First-principles data

formula & symmetry & theory & sizes of spin moments (with spin-orbit coupling, Eu) [μB] & net spin moment (with spin-orbit coupling) [μB per formula unit] \\
\hline
EuRhTeO6 & P-31c, no. 163 & r²SCAN & 6.11 & 5.98 \\